Calculated properties

[DFT (LDA)] barium-doped ZrO2, monoclinic P21/c polymorph, 6.25% cation-site substitution, 3.12% of O sites vacant as compensation, epitaxially strained to the (111) plane of the polar phase at +2% biaxial strain, in its own lowest-energy orientation, single Zr30Ba2O62 SQS (remark: not checked against measurements): mean static permittivity (at fixed strain) = 20.9, static permittivity normal to the film (at fixed strain, with its long axis at about 55° to the film's normal, its twofold axis at about 55° to the film's normal and the normal within its obtuse angle) = 21.8, mean optical permittivity = 5.39, lowest principal static permittivity (at fixed strain) = 17.9, middle principal static permittivity (at fixed strain) = 22.0, highest principal static permittivity (at fixed strain) = 22.7
[r²SCAN+rVV10] Si(110), with one H on each top Si atom, etch step (*Si)(*SiH)SiCl2 → the surface without it + SiCl2(g) (SiCl2 leaving; once the site has reacted with 1 HCl), 1.25 nm² cell (remark: this method missed its lab check on barriers): activation barrier = 1.63 eV, reverse barrier (from the adsorbed products) = 0.61 eV